Simulation summary

Compound, Case, Functional, Calculated lowest direct bandgap [eV]
Sb2S2Te, "sheet, two layers, parallel, S over Te", DFT (PBEsol), 1.030